- TiTa3(PO4)6 [P1]: r2SCAN+U volume 14 Å³/atom
- cesium potassium lutetium fluoride Cs2KLuF6 [I4/m, #87]: r2SCAN volume 21 Å³/atom